Within HSE06 hybrid DFT, Sr substituting for Al in 2H-aluminium nitride (charge 0, spin 1/2, about Cs symmetry, nucleus: Al with 4 N at 1.85 to 1.90 Å, 1.9 Å from the atom with the most spin, mean of 2 alike) (remark: the isotropic part lacks core polarization) is found to have a principal ²⁷Al hyperfine coupling of smallest magnitude of -24.6 MHz, a principal ²⁷Al hyperfine coupling of second-largest magnitude of -26.3 MHz and a largest-magnitude principal value of the ²⁷Al hyperfine tensor of -26.9 MHz.
Within HSE06 hybrid DFT, Hf substituting for Al neighboring Hf substituting for Al in alpha-aluminum(III) oxide (#167) (charge 0, spin 1, about Ci symmetry, nucleus: Al with 6 O at 1.83 to 1.99 Å, 2.9 Å from the atom with the most spin, mean of 2 alike) (remark: the ground state is unsure; the isotropic part lacks core polarization) is found to have a principal ²⁷Al hyperfine coupling of smallest magnitude of 3.85 MHz, a principal ²⁷Al hyperfine coupling of second-largest magnitude of 4.06 MHz and a largest-magnitude principal value of the ²⁷Al hyperfine tensor of 5.06 MHz.